| Crystal | Space group | Method | Formation enthalpy [eV atom⁻¹] |
|---|---|---|---|
| YOI | P4/nmm | DFT (LDA) | -3.26 |
| In2Ga3AlP6 | Cm | MACE-MPA-0 (machine-learned potential) | -0.37 |